Computed values

hydroxylated (101) face of α-cristobalite SiO2 with 4.9 OH nm⁻² present as single silanols, band of the bend of OH bonded to Si (mixed with the Si-O stretch of OH bonded to Si; motion of the slab's own bonds; one mode per cell) at the reacting site before the step O-H* + Ru(EtCp)(dmpd) → O-Ru(dmpd)* + EtCpH (dmpd = 2,4-dimethylpentadienyl), 1.6 nm² supercell by rev-vdW-DF2 (remark: such values missed their lab check in r2SCAN+rVV10) => ν̃_harm 976 cm^-1
adsorbate-free (-111) face of monoclinic-phase HfO2, band of the antisymmetric C-H stretch of CH3 bonded to Si (5 modes per cell) at the reacting site after the step SiMe3Cl → SiMe3* + Cl*, 1.3 nm² supercell by r2SCAN+rVV10 (remark: such values missed their lab check in r2SCAN+rVV10; the product may have lower forms) => harmonic vibrational frequency (intensity-weighted average) 3091 cm^-1, fundamental frequency in the Morse oscillator model 2963 cm^-1, harmonic vibrational frequency upon H-to-D isotopic substitution 2286 cm^-1
β-Si3N4(10-10) with surface densities of 4.5 nm⁻² for NH2 and 4.5 nm⁻² for NH, band of the N-H stretch of NH bonded to two Si (2 modes per cell) at the reacting site after the step N-H* + Hf(NMe2)4 → N-Hf(NMe2)3* + HNMe2, 1.3 nm² supercell by rev-vdW-DF2 (remark: such values missed their lab check in r2SCAN+rVV10; the product may have lower forms) => harmonic vibrational frequency (intensity-weighted average) 3446 cm^-1
cubic ZnS, complex formed by the hydrogen interstitial and a silver-for-zinc substitution, charge 0, C3v symmetry, local vibrational mode: the 2nd highest of 4, a bend or wag of H across its bond to S, 2-fold degenerate by DFT (r2SCAN) => ν_harm 519 cm^-1, harmonic frequency calculated in the 64-atom host supercell with one k-point 522 cm^-1, ω_harm (defect H → D) 386 cm^-1
bare Cu(111), band of the C-H stretch of CH3 bonded to N (mixed with the symmetric C-H stretch of CH3 bonded to Si; 2 modes per cell) at the reacting site after the step SiMe3(NMe2) → SiMe3* + NMe2*, 0.9 nm² cell by DFT-PBEsol (remark: such values missed their lab check in r2SCAN+rVV10; the product may have lower forms) => harmonic vibrational frequency (intensity-weighted average) 2896 cm^-1
wurtzite ZnO (space group P6_3mc, no. 186), complex formed by a silicon-for-zinc substitution and a silver-for-zinc substitution, charge +2, C1 symmetry, local vibrational mode: the 2nd highest of 4 by DFT (r2SCAN) (remark: its lab check passed, but had no case like this) => ν_harm 821 cm^-1, harmonic frequency with the defect's ²⁸Si replaced by ³⁰Si 809 cm^-1, harmonic wavenumber after ¹⁶O → ¹⁸O isotopic substitution of one oxygen atom 1.67 Å from the defect's silicon 807 cm^-1
hexagonal La2O3 (space group P-3m1, no. 164), oxygen self-interstitial, charge 0, at a 6-fold site of O, Ci but nearly C2h symmetry, local vibrational mode: the only one, mainly a stretch of O-O by DFT (r2SCAN) (remark: its lab check passed, but had no case like this) => ν_harm 939 cm^-1, harmonic wavenumber after ¹⁶O → ¹⁸O isotopic substitution of the defect's oxygen 913 cm^-1, harmonic LVM frequency (¹⁸O instead of ¹⁶O on one atom 1.45 Å away from the defect oxygen) 913 cm^-1
Ge-I, complex formed by the hydrogen interstitial and substitutional aluminum, at the measured lattice, charge 0, Cs symmetry, local vibrational mode: the 3rd highest of 5 by hybrid DFT (HSE06) (remark: the cell may be too small) => harmonic frequency calculated in the 64-atom host supercell with one k-point 414 cm^-1
Mo(110)-(2×1)-O with O in threefold hollows at half-monolayer coverage, band of the in-plane vibration of H bonded to three Mo (mixed with the up-and-down vibration of H bonded to three Mo; the higher in wavenumber of 2 such; one mode per cell) at the reacting site after the step NH3 → NH2* + H* (NH3 dissociates at a bond to H), 1.1 nm² supercell by rev-vdW-DF2 (remark: such values missed their lab check in r2SCAN+rVV10; the product may have lower forms) => ν̃_harm 820 cm^-1
Si(110) surface with all other sites capped by H, band of the rock of CH3 bonded to Ga (the 2nd highest in wavenumber of 3 such; 2 modes per cell) at the reacting site after the step Ga(CH3)3(g) → Ga(CH3)2* + CH3* (at two bonded surface atoms (bare Si and bare Si)), 1.3 nm² supercell by r2SCAN+rVV10 (remark: the product may have lower forms) => harmonic vibrational frequency (intensity-weighted average) 693 cm^-1, harmonic vibrational frequency upon H-to-D isotopic substitution 535 cm^-1
bare Ru(0001), band of the rock of CH3 bonded to three Ru (2 modes per cell) at the reacting site after the step NMe2* → NMe* + CH3* (earlier: NMe2 is adsorbed alone), 1.0 nm² cell by rev-vdW-DF2 (remark: such values missed their lab check in r2SCAN+rVV10; the product may have lower forms) => harmonic vibrational frequency (intensity-weighted average) 454 cm^-1
wurtzite AlN (space group P6_3mc, no. 186), complex formed by the hydrogen interstitial and a gallium-for-aluminum substitution, charge -1, Cs symmetry, local vibrational mode: the highest of 3 by RPBE at r2SCAN's lattice => ν_harm 1655 cm^-1
InGaZnO4 (amorphous, surface OH: 6.9 nm⁻²), band of the bend of OH bonded to two Zn (the lower in wavenumber of 2 such; one mode per cell) at the reacting site after the step O-H* + O-AlMe2* → (O)2AlMe* + CH4 (earlier: AlMe3 monomer binds at O-H and loses Me as CH4), 1.2 nm² supercell by rev-vdW-DF2 (remark: such values missed their lab check in r2SCAN+rVV10; one small patch, and a learned potential made the glass; the product may have lower forms) => ν̃_harm 780 cm^-1
bare Ir(111), band of the Mo-Cl stretch of Cl bonded to Ir and Mo (one mode per cell) at the reacting site after the step MoO2Cl2 → MoOCl2* + O*, 1.0 nm² cell by rev-vdW-DF2 (remark: such values missed their lab check in r2SCAN+rVV10; the product may have lower forms) => ν̃_harm 341 cm^-1
cubic Y2O3, complex formed by a silicon-for-yttrium substitution and an aluminum-for-yttrium substitution, charge +1, C1 symmetry, local vibrational mode: the highest of 5, mainly a stretch of O-Si by PBEsol at r2SCAN's lattice (remark: its lab check passed, but had no case like this) => ν_harm 803 cm^-1
clean (101) surface of anatase TiO2, band of the Mo-O stretch of O bonded to Mo (one mode per cell) at the reacting site before the step MoO2Cl* → MoO2* + Cl* (earlier: MoO2Cl2 dissociates at its bond to Cl), 1.2 nm² supercell by rev-vdW-DF2 (remark: such values missed their lab check in r2SCAN+rVV10) => ν̃_harm 1005 cm^-1
GaN(10-10), with one NH2 on each top Ga and one H on each top N, band of the antisymmetric Ga-N stretch of NH bonded to three Ga (mixed with the Ga-N stretch of NH2 bonded to Ga; 11 modes per cell), 1.0 nm² cell by DFT-PBEsol (remark: less sure, as it couples to atoms that were held) => harmonic vibrational frequency (intensity-weighted average) 567 cm^-1
clean Al(111), band of the umbrella of CH3 bonded to Si (3 modes per cell) at the reacting site after the step SiMe3(NMe2) → SiMe3* + NMe2*, 1.1 nm² supercell by rev-vdW-DF2 (remark: such values missed their lab check in r2SCAN+rVV10; the product may have lower forms) => harmonic vibrational frequency (intensity-weighted average) 1217 cm^-1
bare TiN(100) surface with no adsorbates, band of the Ti-O stretch of O bonded to Mo and Ti (the lower in wavenumber of 2 such; one mode per cell) at the reacting site after the step MoO2Cl2 → MoO2Cl* + Cl*, 1.2 nm² supercell by r2SCAN+rVV10 (remark: such values missed their lab check in r2SCAN+rVV10; the product may have lower forms) => ν̃_harm 374 cm^-1
hydroxyl-covered (0001) face of alpha-Al2O3 with 15.3 bridged OH groups/nm², band of the O-H stretch of OH bonded to two Al (the lower in wavenumber of 2 such; one mode per cell) at the reacting site before the step Ru(chd)(CO)3 → Ru(chd)(CO)2* + CO (chd = 1,3-cyclohexadiene), 1.4 nm² supercell by rev-vdW-DF2 (remark: such values missed their lab check in r2SCAN+rVV10) => ν̃_harm 3672 cm^-1